{"compound": "vacuum-separated ZrO2 (010) slab containing 6 cation planes and constructed from the non-centrosymmetric orthorhombic structure (space group Pca2_1)", "system": "polar axis along c, under -1.5% biaxial strain, clean surfaces", "method": "HSE06 on r2SCAN+rVV10 geometries", "remark": "not checked against measurements; the k-mesh can miss a band edge", "two-surface average ionization energy (IE) [eV]": 8.08, "E_ea averaged over the two sides [eV]": 2.78, "theoretical E_g (counting any surface states) [eV]": 5.30}
{"compound": "vacuum-separated HfO2 (001) slab containing 6 cation planes and constructed from the non-centrosymmetric orthorhombic structure (space group Pca2_1)", "system": "polar axis: c, cell area: 26 Å², H2O uptake: 3 per face per cell, face labels: as-cut polarization", "method": "HSE06 on r2SCAN+rVV10 geometries", "remark": "not checked against measurements; the film left that phase as it relaxed, and what it became depends on the search; some molecules are loosely bound and turn easily; sensitive to the arrangement of H; the k-mesh can miss a band edge", "ionisation potential at the positive polar surface [eV]": 7.12, "ionisation energy I of the surface with negative bound charge [eV]": 8.41, "E_ea (positively polarised face) [eV]": 1.36, "electron affinity of the negative polar surface [eV]": 2.66, "theoretical E_g (counting any surface states) [eV]": 5.75}
{"compound": "t-Hf0.5Zr0.5O2 (112) slab in vacuum (P42/nmc, 8 cation layers)", "system": "indexing cell 3.6 × 3.6 × 5.2 Å, alternate-plane Hf/Zr order, substitution per face: 2 × (2 F for one O) per 37 Å²", "method": "one-shot HSE06 on r2SCAN+rVV10 orbitals and geometries", "remark": "this method missed its lab check; the k-mesh can miss a band edge", "ionisation potential from the bulk valence band maximum averaged over the two faces [eV]": 10.18}